First-principles data

Calculations on AlNb3(AsO4)6 (R3) with r²SCAN yield a largest shear thickness coupling k2 of 0.2 %, a largest clamped film e31f of 0.15 C/m² and a largest harvesting figure of 0.21 GPa.
With HSE06, we obtain for Mn2PtS6 (C2/m) an electronic permittivity of 12.5, a refractive index of 3.53, a birefringence of 1.627, a reflectance below the gap of 0.312 and an electronic polarisability of 32.5 Å³ per formula unit.